First-principles data

CdIn2Se2S2 (No. 5) / HSE06 / calculated band gap: 2.12 eV [experiment: CdIn2Se2S2 (phase not stated): band gap = 1.95 eV (298 K)]
Rb2Na2IrO4 (No. 14) / HSE06 / calculated band gap: 2.53 eV
CoSeCl (No. 11) / HSE06 / calculated band gap: 2.07 eV
Ta2W2O11 (No. 166) / HSE06 / calculated band gap: 4.34 eV
Tl6I3ClF2 (No. 12) / r2SCAN+rVV10 / calculated band gap: 1.75 eV
Mo15Se19 (No. 176) / HSE06 / calculated band gap: 0.00 eV
AgSn2As3 (No. 9) / HSE06 / calculated band gap: 0.00 eV
Sr3Al2TaO9 (No. 164) / HSE06 / calculated band gap: 0.00 eV
LuOBr (No. 166) / HSE06 / calculated band gap: 5.06 eV
Ba3Cu2Cd2Sb4 (No. 164) / r2SCAN+rVV10 / calculated band gap: 0.32 eV
Ni3Fe2Sb(PO4)6 (R3) / r2SCAN+U / calculated band gap: 0.00 eV
CoReO4 (No. 65) / HSE06 / calculated band gap: 2.00 eV
AgCrZrS4 (P21/m) / HSE06 / calculated band gap: 0.00 eV
Cs2K2HgAs2 (R-3m) / HSE06 / calculated band gap: 1.30 eV
ferroelectric Sn2P2S6 / HSE06 / calculated band gap: 2.82 eV
Rb2B2P2O9 (No. 2) / HSE06 / calculated band gap: 7.55 eV
K2NbBr4F2 (No. 12) / HSE06 / calculated band gap: 2.64 eV
Fr2RaZn3F12 (No. 166) / HSE06 / calculated band gap: 0.00 eV
Mn3(SeO3)4 (No. 2) / r2SCAN+U+rVV10 / calculated band gap: 0.71 eV
Cs4AuCl3 (No. 65) / HSE06 / calculated band gap: 3.98 eV
C7H5Cl2N3 (No. 2) / HSE06 / calculated band gap: 4.04 eV
Am2TiVO6 (C2/m) / HSE06 / calculated band gap: 0.08 eV
Rb2KAs2 (No. 15) / HSE06 / calculated band gap: 0.33 eV
AgCoO2 (No. 194) / HSE06 / calculated band gap: 2.74 eV